WIrO4 in No. 65, (100) plane strained biaxially by -1%
functional: LAK
density of states within about 0.2 eV of the Fermi level: 0.219 states/eV per atom

Pd3Sb4 in No. 12, at 7.5 GPa
functional: DFT-PBEsol
reflectance at 589 nm: 64.26 %
refractive index at 589 nm: 2.673
extinction coefficient at 589 nm: 4.053
refractive index at 193 nm: 1.313
extinction coefficient at 193 nm: 2.312

CIF3 (trifluoromethyl iodide) in No. 36, (010) plane strained biaxially by +0.75%
functional: HSE06+D3
longest distance from C to its first shell of neighbours: 1.335 Å
strain normal to the (010) plane: -0.409 %

ordered Si0.125Ge0.875 in No. 8
functional: DFT-PBEsol
formation energy: 0.02 eV/atom

ZrTiSi4 in P-1, +1.5% shear strain between [100] and [010]
functional: DFT-HSE06
density of states within about 0.4 eV of the Fermi level: 0.209 states/eV per atom

Ta2Mo2CN3 in P3m1, -1% uniaxial strain along [0001]
functional: DFT-PBEsol
calculated band gap: 0.00 eV

FePdNi6 in No. 187
functional: OFR2
magnetic moment: 0.88 μB/atom

Sr3NiN2O in P4/mmm
functional: EV93
magnetic moment: 0.00 μB/atom

Au4In3Sn3 in P2/c
functional: N12
density of states within about 0.4 eV of the Fermi level: 0.403 states/eV per atom

RhPdP in No. 129
functional: SevenNet-l3i5 (machine-learned potential)
lowest optical phonon at the zone centre (negative if imaginary): 50.83 cm⁻¹

CsNaMnH6 in No. 216
functional: DFT-PBEsol
formation energy: -0.03 eV/atom

Mo3S2Se4 in Cm, +2.25% biaxial strain in the (001) plane
functional: r2SCAN+D3(BJ)
energy relative to the unstrained cell: 6.868 meV/atom
mean in-plane stress, positive in tension: 2.518 GPa